Calculated properties

According to vdW-DF, Cd2 Hg2 S1 Se7 Zn4 in Pm (remark: doubtful: it includes the strain energy of another functional's geometry) has an energy of mixing from CdHgZn2S4 and CdHgZn2Se4 in the R3m structure of -2.538 meV/atom.

At the ωB97X level, Cd2 Hg2 S3 Se5 Zn4 in Pm (remark: doubtful: it includes the strain energy of another functional's geometry) shows an energy of mixing from CdHgZn2S4 and CdHgZn2Se4 in the R3m structure of 10.71 meV/atom.